- Hf3Se4 (11-20) (P6_3/m, no. 176): r2SCAN meta-GGA surface energy 0.75 J/m^2
- Hf2(CN2)F6 (I222, no. 23): r²SCANh high-frequency dielectric constant 3.22, min ω_opt(Γ) 118 cm-1, top of the phonon spectrum at Γ with the LO–TO correction applied 2250 cm-1
- Bi2Ti3O9 (C2/c, no. 15): r²SCANh net spin moment 0.00 μB per atom
- In6Sn5 (I4/mmm, no. 139): r2SCAN meta-GGA crystal density 7.26 g/cm³, crystal binding energy relative to isolated atoms 2.69 eV atom⁻¹, DOS(E_F) 0.48 per eV per atom
- LiIr (P-6m2, no. 187): DFT (PBEsol) bulk elastic modulus 158 GPa
- ZrBr2 (P6_3/mmc, no. 194): HSE06+D3 calculated electronic band gap 1.01 eV
- BaCuScTeSe2 (Cmcm): r²SCAN+rVV10 calculated Kane energy at the minimum direct band gap 0.00 eV
- Bi2Ti2O7 (Ima2): HSE06, on the structure from r²SCAN+rVV10, of the electrons alone, at long wavelengths optical birefringence from the HSE06 hybrid functional 0.033, HSE06 refractive index 2.420
- Zr2B2N (R-3m, no. 166): r2SCAN meta-GGA E_form -1.37 eV atom⁻¹
- CaCoH3 (Pm-3m), (211) surface: r2SCAN meta-GGA ionization potential 3.69 eV
- RbSc5Te8 (C2/m): HSE06 hybrid DFT net spin moment 0.00 μB per atom
- Ca2PtInGaAs3 (11-22) (P-6m2, no. 187): r²SCAN+rVV10 surface energy 0.97 J/m^2
- BaNi4 (P-3, no. 147): DFT (PBEsol) mean atomic volume 19.1 Å^3/atom
- Na4InGa3Bi2Sb14 (Pm, no. 6): HSE06 hybrid DFT calculated smallest direct gap 0.68 eV
- Ta2O3Cl3 (P4/mmm), gap: G0W0, wavelength: 589, thickness: 500: r²SCAN with independent particles and G0W0's gap, at long wavelengths index of refraction n(λ → ∞) at the independent-particle level 1.73, long-wavelength birefringence in the independent-particle approximation 0.021
- Be5Sb2SiTe4 (P-4m2, no. 115), temperature: 300: r²SCAN+rVV10 lattice contribution to the thermal conductivity at room temperature, maximized over direction (Boltzmann equation, r2SCAN functional) 64.36 W/m·K, mean κ_lat at room temperature with no phonon–isotope scattering (r2SCAN phonon BTE) 81.15 W/m·K, τ_4ph⁻¹/τ_tot⁻¹ for heat-carrying modes (r2SCAN-BTE, T = 300 K) 10.8 %, κ-weighted median phonon MFP (r2SCAN, BTE, 300 K) 154.0 nm, lattice contribution to the thermal conductivity along a at room temperature (Boltzmann transport, r2SCAN functional) 64.36 W/m·K, component of the lattice thermal conductivity tensor along b at room temperature (DFT-r2SCAN, BTE) 64.36 W/m·K
- ZrTaB4 (P6/mmm, no. 191): r2SCAN meta-GGA crystal density 9.05 g/cm³, E_hull (compound itself excluded from the hull) 13 meV atom⁻¹, crystal binding energy relative to isolated atoms 7.29 eV atom⁻¹, DOS(E_F) 0.21 per eV per atom
- Pb4AsP3 (R-3, no. 148): r²SCAN+rVV10 lattice contribution to the thermal conductivity at room temperature, maximized over direction (Boltzmann equation, r2SCAN functional) 1.84 W/m·K
- BeAl2O4 (Fd-3m, no. 227): HSE06 hybrid DFT calculated electronic band gap 8.64 eV [lab value: BeAl2O4 (Pnma): band gap 9.0 eV (approximate value)]
- Nb2MoSe (P4/nmm): r2SCAN meta-GGA mean atomic volume 18.6 Å^3/atom
- hematite (Fe2O3): r²SCAN+U with independent particles and r²SCAN+U's gap, at 589 nm birefringence Δn at 589 nm for a photon energy below the direct gap 0.255, sub-direct-gap refractive index n(589 nm) 2.87
- NdAg3As (P2_1/m, no. 11), NSP calculation: r2SCAN meta-GGA E_form -0.55 eV atom⁻¹
- Ba2Sr4PbFe4O10Br6 (P-4m2, no. 115): r²SCAN+U maximum atomic magnetic moment μ_max 3.80 Bohr magnetons, μ_0M_s 0.00 T, energy change from FM to the most stable non-FM ordering -271 meV per magnetic atom
- Pr6YGa (P4/mmm): r2SCAN meta-GGA bulk elastic modulus 36 GPa
- Lu3BiSb2 (P-3m1, no. 164), spin-orbit: if heavy: the Boltzmann equation for a metal (on r²SCAN's electron-phonon coupling, with PBEsol's spin-orbit correction) electron-phonon resistivity ρ_e-ph at room temperature 27.93 micro-ohm cm, electrical resistivity due to phonon scattering at room temperature in the direction of highest conductivity (r²SCAN plus any spin-orbit coupling correction) 27.62 micro-ohm cm, resistivity anisotropy ρ_max/ρ_min (r2SCAN, with any spin-orbit correction) 1.03, electron mean free path λ at room temperature (r2SCAN, with any SOC correction) 23.4 nm, Drude relaxation time at room temperature (r2SCAN, with any spin-orbit correction) 33.8 fs, r2SCAN square-wire resistivity ρ (w = 8 nm, T = 300 K, any SOC correction included) 108.9 micro-ohm cm
- PrAg2Al3 (P6/mmm, no. 191): DFT (PBEsol) mean atomic volume 19.1 Å^3/atom
- TlPdF5 (P2_12_12_1, no. 19), wavelength: 193: HSE06 with independent particles optical absorption coefficient at 193 nm (HSE06 bands) 48.75 per μm, electronic dielectric constant ε_∞ (HSE06, IPA) 3.67
- SiP6SeCl2 (P21/c), gap: HSE06, wavelength: 589, thickness: 500: r²SCAN with independent particles and HSE06's gap, at long wavelengths index of refraction n(λ → ∞) at the independent-particle level 2.69, long-wavelength birefringence in the independent-particle approximation 0.576
- NaFePtO4 (P2/m, no. 10), temperature: 300: Boltzmann equation in PET-OMat, on a structure that the potential relaxed and DFT didn't relative coherence contribution to the lattice thermal conductivity at room temperature (BTE, machine-learned potential) 1.88 %, proportion of heat-carrying phonon scattering due to 4-phonon interactions at room temperature (Peierls-Boltzmann equation, machine-learning force field) 9.4 %, phonon mean free path at which the normalized cumulative κ_L reaches 0.5 (BTE with an MLFF, T = 300 K) 31.6 nm, 300 K lattice thermal conductivity (LTC) along a from the Peierls–Boltzmann equation using a machine-learned potential 9.33 W/m·K, MLIP-BTE κ_l ∥ b at room temperature 20.82 W/m·K, κ_L,c(300 K) from MLIP + phonon BTE 2.57 W/m·K
- B-type Tm2O3: r2SCAN meta-GGA (remark: 4f moments left out) net spin moment 0.00 μB per atom
- HgIn6Te4 (P-1, no. 2): r²SCAN+rVV10 G 12 GPa, Young's modulus E 32 GPa
- CdTe4 (P4_2/m, no. 84): r²SCAN+rVV10 net spin moment 0.00 μB per atom